DFT results

DFT (r2SCAN) run on GePbSi3C4Sn (space group P1) finished: average nearest-neighbor distance around Pb (CN = 3) = 2.318 Å